Simulation summary

Compound  Symmetry  Case  Theory  Remark  Result
TiV3Co3PdSi4  Pm  -  SevenNet-l3i5 (machine-learned potential)  -  aggregate shear-wave velocity VS 3.114 km s⁻¹; θD from the mean sound velocity 444.8 K
WMoS4  Pmma  2D form, 2 monolayers  PBE0@PBE  -  ionization energy 5.94 eV
MoReS4  Pmma  sheet, 2 layers  r2SCAN meta-GGA  -  calculated E_gap 0.00 eV
Cd3HgCl5Br3  Cm  sheet, 1 layer  PBE+D3(BJ)  -  formation energy from the elements -0.95 eV atom⁻¹
PtSeTe  P3m1  S on the Se site (S_Se), 1/9 substitution  DFT (PBE)  -  energy of substitution 0.21 eV
HfSnS4 (110) surface  I41/a  8.8 Å thick  SevenNet-l3i5 (machine-learned potential)  -  surface formation energy 0.24 J/m2
B2NSb  P3m1  -  DFT (PBE)  -  D(E) averaged from about 0.4 eV below to about 0.4 eV above EF 0.228 states/eV per atom; highest Gamma-point phonon wavenumber of the calculated cell 923.7 cm-1
η2-AlCu  C2/m  Zn on the Cu site (Zn_Cu) (site 3 of 3), 1/15 substitution  DFT (PBEsol)  -  energy of substitution 0.73 eV
Si5C3Ge2  Cm  neutral Si monovacancy (V_Si) (site 2 of 3), supercell size: 30 atoms  DFT (PBEsol)  -  mean radial displacement of the defect's first coordination shell (positive outward) 0.052 Å; largest host-atom relaxation distance 1.903 Å
K4IrO4 (100) surface  I4/m  11.7 Å thick  DFT (PBEsol)  -  CBM depth below vacuum 1.40 eV
V2Cl2FBr3  -  sheet  rVV10  -  max. atomic spin moment ms 1.884 μB
Fe3Ni2  -  (0001) surface slab, approximately 8 Å thick, {111} in cubic notation, with molybdenum replacing the outermost iron  DFT (PBE)  doubtful  mean nearest-neighbour (NN) spacing 2.369 Å; separation of the outermost nuclei along the surface normal 7.217 Å; dNN between a substituted site and the rest of the film 2.370 Å